Computed values

Crystal, Symmetry, Method, Remark, Extinction coefficient at 589 nm
ordered PbS0.25Se0.5Te0.25, #69, r²SCAN, doubtful, 1.933